{"compound": "(101) surface of α-cristobalite SiO2 bearing 2.4 trimethylsiloxy and 2.4 OH groups per nm²", "system": "etch step (*O)Si(CH3)3 + FNO(g) → (*O)SiF(CH3)2 + CH3(NO)(g) (FNO replacing CH3), 1.63 nm² cell", "method": "ωB97M-V//r2SCAN+rVV10 with a CCSD(T) cluster correction", "remark": "not checked against measurements", "adsorption energy before reaction (negative if bound) [eV]": -0.13, "reaction energy (from the separated reactants to the separated products) [eV]": -2.18}
{"compound": "2×2 In adatom structure of clean InN(0001)", "system": "reaction H2(g) → H* + H* (dissociative adsorption; H goes to the In adatom and H to the In rest atom) at an adatom and the nearest rest atom (bare In and bare In), 1.30 nm² cell", "method": "r2SCAN+rVV10", "remark": "not checked against measurements", "adsorption energy before reaction (negative if bound) [eV]": -0.13}
{"compound": "4H-SiC (000-1) surface with the remaining sites H-covered", "system": "reaction SiHCl(g) → SiHCl* (addition to dangling bonds; the Si atom bridges the two sites) at two neighbouring top atoms (bare C and bare C), 0.98 nm² cell", "method": "HSE06-D3(BJ)//r2SCAN+rVV10", "remark": "not checked against measurements; one of the step's bonds has already formed", "adsorption energy before reaction (negative if bound) [eV]": -3.36}
{"compound": "otherwise H-covered GaN(0001)", "system": "reaction InCH3(g) + NH2* → NH(InH(CH3))* (insertion in a surface bond) at a surface Ga atom, H on three top atoms in four, a neighbouring Ga bears H, 1.05 nm² cell", "method": "ωB97M-V//r2SCAN+rVV10", "remark": "not checked against measurements; the surface rearranged as it relaxed", "adsorption energy before reaction (negative if bound) [eV]": -2.66, "reaction energy (from the separated reactants to the product) [eV]": -1.36}
{"compound": "Si(001)-(2×1) with all other surface sites capped by H", "system": "reaction SiH2Cl2(g) → SiH2Cl* + Cl* (dissociative adsorption; SiH2Cl goes to the Ge atom and Cl to the Si atom) at the two atoms of one dimer (bare Si and bare Ge), 2.36 nm² cell", "method": "ωB97M-V//r2SCAN+rVV10", "remark": "not checked against measurements", "adsorption energy before reaction (negative if bound) [eV]": -0.58, "reaction energy (from the separated reactants to the product) [eV]": -2.22}
{"compound": "AlN(10-10), with one OH on each top Al and one H on each top N", "system": "reaction O-H* + Hf(NMe2)4 → O-Hf(NMe2)3* + HNMe2 (first ligand exchange), 0.93 nm² cell", "method": "HSE06-D3(BJ)//r2SCAN+rVV10", "remark": "not checked against measurements", "adsorption energy before reaction (negative if bound) [eV]": -1.40, "reaction energy (from the separated reactants to the separated products) [eV]": -1.70, "reaction energy (from the separated reactants to the separated products, at the best site found) [eV]": -1.95, "reaction energy (from the separated reactants to the adsorbed products, before desorption) [eV]": -2.78, "desorption energy of the gaseous product [eV]": 1.07}
{"compound": "β-Si3N4(0001) surface with 6.0 NH2/nm² and 6.0 NH/nm²", "system": "reaction N-H* + SiH3(NSi2H6) → N-SiH3* + disilazane (first ligand exchange), 1.50 nm² cell", "method": "rev-vdW-DF2//r2SCAN+rVV10", "remark": "not checked against measurements", "adsorption energy before reaction (negative if bound) [eV]": -0.40, "reaction energy (from the separated reactants to the separated products) [eV]": -0.16, "reaction energy (from the separated reactants to the adsorbed products, before desorption) [eV]": -0.47, "desorption energy of the gaseous product [eV]": 0.31}
{"compound": "dimer-reconstructed Si(100)-(2×1) surface with each dimer atom capped by one Cl", "system": "etch step (*Si)2SiCl2 + HCl(g) → (*Si)SiCl3 + *SiH (HCl breaking the Si-Si back bond; once the site has reacted with 1 Cl2), 1.18 nm² cell", "method": "HSE06-D3(BJ)//r2SCAN+rVV10", "remark": "not checked against measurements; includes the strain of a crowded layer", "adsorption energy before reaction (negative if bound) [eV]": -0.19, "reaction energy (from the separated reactants to the product) [eV]": -1.10}
{"compound": "bare silicon (001) wafer surface, 2×1 reconstructed", "system": "reaction SiH2Cl2(g) → SiHCl2* + H* (dissociative adsorption; SiHCl2 goes to the As atom and H to the Si atom) at the two atoms of one dimer (bare Si and bare As), 2.36 nm² cell", "method": "RPBE//r2SCAN+rVV10", "remark": "not checked against measurements", "adsorption energy before reaction (negative if bound) [eV]": 0.21, "reaction energy (from the separated reactants to the product) [eV]": -0.49}
{"compound": "amorphous HfO2 (6.7 OH/nm²)", "system": "etch step *Hf + *OH + HF(g) → *Hf-F + H2O(g) (HF turning OH into H2O), 1.19 nm² cell", "method": "ωB97M-V//r2SCAN+rVV10", "remark": "not checked against measurements; one patch of a glass that a learned potential made", "adsorption energy before reaction (negative if bound) [eV]": -0.81, "reaction energy (from the separated reactants to the separated products, at the best site found) [eV]": -0.73}
{"compound": "clean GaAs(001)-β2(2×4)", "system": "reaction Al(CH3)3(g) → Al(CH3)2* + CH3* (dissociative adsorption; Al(CH3)2 goes to the As atom and CH3 to the Ga atom) at a threefold atom at the trench's edge and the dimer atom that it bears (bare Ga and bare As), 2.55 nm² cell", "method": "r2SCAN+rVV10", "remark": "not checked against measurements", "adsorption energy before reaction (negative if bound) [eV]": -1.19, "reaction energy (from the separated reactants to the product) [eV]": -1.21}
{"compound": "H-terminated GaP(001)-(2×2)", "system": "reaction SiH4(g) + H* → SiH3* + H2(g) (exchange with a surface group; the molecule's H atom bonds to the surface group's H atom, and the rest of the molecule stays on the surface) at a surface P atom, one H on each dimer, 1.18 nm² cell", "method": "ωB97M-V//r2SCAN+rVV10", "remark": "not checked against measurements", "adsorption energy before reaction (negative if bound) [eV]": -0.32, "reaction energy (from the separated reactants to the separated products) [eV]": 0.52, "reaction energy (from the separated reactants to the adsorbed products, before desorption) [eV]": 0.47, "desorption energy of the gaseous product [eV]": 0.05}
{"compound": "uncovered (010) face of NiSi in the Pnma axis convention where b is the smallest lattice constant", "system": "etch step HF(g) → F (on 1 Si) + H (on 1 Si) (HF breaking its H-F bond), 1.13 nm² cell", "method": "RPBE//r2SCAN+rVV10", "remark": "not checked against measurements; the surface is metastable, as it has a lower form", "adsorption energy before reaction (negative if bound) [eV]": 0.00, "reaction energy (from the separated reactants to the product) [eV]": -1.88}
{"compound": "β-ZrF4(100) surface", "system": "ligand transfer F* + SiCl4 → Cl* + SiFCl3, which hands Cl to a top Zr atom (originally bonded to 6 F), 1.54 nm² cell", "method": "ωB97M-V//r2SCAN+rVV10", "remark": "not checked against measurements", "adsorption energy before reaction (negative if bound) [eV]": -0.57, "reaction energy (from the separated reactants to the adsorbed products, before desorption) [eV]": -0.71, "reaction energy (from the separated reactants to the separated products, in the surface's lowest form found) [eV]": -0.25}
{"compound": "fluorinated (0001)-oriented alpha-phase Al2O3, fluorine areal density 15.3×10¹⁴ cm⁻²", "system": "ligand transfer F* + NbCl5 → Cl* + NbFCl4, which hands Cl to a top Al atom (originally bonded to 3 O and 3 F), 1.37 nm² cell", "method": "rev-vdW-DF2//r2SCAN+rVV10", "remark": "not checked against measurements", "adsorption energy before reaction (negative if bound) [eV]": -0.30, "reaction energy (from the separated reactants to the separated products, in the surface's lowest form found) [eV]": 0.88}
{"compound": "H/Ge(111)", "system": "reaction PH3(g) + H* → PH2* + H2(g) (exchange with a surface group; the two bonds swap partners) at a surface Ge atom, 1.25 nm² cell", "method": "r2SCAN+rVV10", "remark": "not checked against measurements", "adsorption energy before reaction (negative if bound) [eV]": -0.13, "reaction energy (from the separated reactants to the separated products) [eV]": -0.35, "reaction energy (from the separated reactants to the adsorbed products, before desorption) [eV]": -0.37, "desorption energy of the gaseous product [eV]": 0.02}
{"compound": "bare molybdenum (110) facet", "system": "etch step HF(g) → F (on 3 Mo) + H (on 3 Mo) (HF breaking its H-F bond), 1.12 nm² cell", "method": "rev-vdW-DF2//r2SCAN+rVV10", "remark": "not checked against measurements", "adsorption energy before reaction (negative if bound) [eV]": -0.31, "reaction energy (from the separated reactants to the product) [eV]": -1.97}
{"compound": "clean (2×4)-reconstructed (001) surface of InP with mixed dimers", "system": "reaction Sb(CH3)3(g) → Sb(CH3)2* + CH3* (dissociative adsorption; Sb(CH3)2 goes to the In atom and CH3 to the P atom) at the two atoms of one dimer (bare In and bare P), 2.77 nm² cell", "method": "rev-vdW-DF2//r2SCAN+rVV10", "remark": "not checked against measurements", "adsorption energy before reaction (negative if bound) [eV]": -0.67, "reaction energy (from the separated reactants to the product) [eV]": -1.06}
{"compound": "zinc-blende ZnS(110), with one H2S for each top Zn, a third of them split into SH and H", "system": "reaction S-H* + Hf(NMe2)4 → S-Hf(NMe2)3* + HNMe2 (first ligand exchange), 1.22 nm² cell", "method": "r2SCAN+rVV10", "remark": "not checked against measurements; the reference surface relaxed to a lower form", "adsorption energy before reaction (negative if bound) [eV]": -0.86, "reaction energy (from the separated reactants to the separated products) [eV]": -1.32, "reaction energy (from the separated reactants to the separated products, at the best site found) [eV]": -1.43, "reaction energy (from the separated reactants to the adsorbed products, before desorption) [eV]": -1.98, "desorption energy of the gaseous product [eV]": 0.66}